First-principles data

Calculations on a parallel bilayer of H-MoTe2 with its upper layer shifted 1/6 of the cell's long diagonal from AbA AbA stacking (under a vertical pressure of 0.5 GPa, sites lettered from the bottom, anions in capitals, AbA BcB is at 1/3) with r2SCAN+rVV10 (remark: not checked against measurements) yield a total energy (enthalpy under pressure) referenced to AbA BcB stacking of 66.49 meV per unit cell, a vdW gap d_vdW (atomic plane to atomic plane) of 3.884 angstrom and an electrostatic potential difference (vacuum above minus vacuum below) of -10.4 mV.